## 4H-carborundum, C-site P next to Si-site Ti (P_C–Ti_Si), 4H polytype, charge 0, spin 1/2, on the quasi-cubic site of C and the quasi-cubic site of Si, about Cs symmetry, nucleus: C with 3 Si at 1.83 to 1.86 Å and 1 Ti at 1.97 Å, 1.97 Å from the atom with the most spin
r²SCAN on HSE06 geometries results
remark: not fully relaxed; in a test radical the isotropic part was over 25% off the all-electron value
¹³C isotropic hyperfine parameter a_iso: -9.97 MHz
anisotropic ¹³C HFC A_aniso (A∥ = A_iso + 2A_aniso): 0.56 MHz

## C (Fd-3m), B on C's site next to Ge on C's site, charge 0, spin 1/2, about C3v symmetry, nucleus: C with 3 C at 1.51 to 1.52 Å and 1 Ge at 1.78 Å, 2.97 Å from the atom with the most spin, mean of 3 alike
r²SCAN on HSE06 geometries results
remark: in a test radical the isotropic part was over 25% off the all-electron value
¹³C isotropic hyperfine parameter a_iso: 5.48 MHz
anisotropic ¹³C HFC A_aniso (A∥ = A_iso + 2A_aniso): 4.09 MHz